Simulation summary

With r²SCAN, we obtain for Sc4AsPS2 (space group P2/m, monoclinic) an ε″ (interband, 3 eV) of 7.4 and an ε″ (interband, 5 eV) of 7.5.
With r²SCAN, we obtain for Mg5In4 (space group P6_3/mcm, hexagonal) an ε″ (interband, 3 eV) of 5.0 and an ε″ (interband, 5 eV) of 0.99.
Calculations on V3Rh (space group Immm, orthorhombic) with r²SCAN yield an ε″ (interband, 0.5 eV) of 119, an ε″ (interband, 0.75 eV) of 80, an ε″ (interband, 1 eV) of 62, an ε″ (interband, 1.25 eV) of 49, an ε″ (interband, 1.5 eV) of 43 and an ε″ (interband, 2 eV) of 30.
With r²SCAN, we obtain for Ca2Rh3Ir2B4 (space group Fmmm, orthorhombic) an ε″ (interband, 3 eV) of 12 and an ε″ (interband, 5 eV) of 8.1.
Calculations on Sr2Rh2Ge (space group C2/c, monoclinic) with r²SCAN yield an ε″ (interband, 3 eV) of 8.6 and an ε″ (interband, 5 eV) of 4.3.
With r²SCAN, we obtain for Pd6Bi (space group R-3m) an ε″ (interband, 0.5 eV) of 133, an ε″ (interband, 0.75 eV) of 69, an ε″ (interband, 1 eV) of 40, an ε″ (interband, 1.25 eV) of 31, an ε″ (interband, 1.5 eV) of 24 and an ε″ (interband, 2 eV) of 16.
With r²SCAN, we obtain for MgRu4Si3 (space group P4/mmm, tetragonal) an ε″ (interband, 0.5 eV) of 21, an ε″ (interband, 0.75 eV) of 6.1, an ε″ (interband, 1 eV) of 3.3, an ε″ (interband, 1.25 eV) of 2.4, an ε″ (interband, 1.5 eV) of 2.1 and an ε″ (interband, 2 eV) of 5.1.
Calculations on Sc2Pt2Ge3 (space group Cmcm, orthorhombic) with r²SCAN yield an ε″ (interband, 0.5 eV) of 40, an ε″ (interband, 0.75 eV) of 25, an ε″ (interband, 1 eV) of 22, an ε″ (interband, 1.25 eV) of 20, an ε″ (interband, 1.5 eV) of 20 and an ε″ (interband, 2 eV) of 23.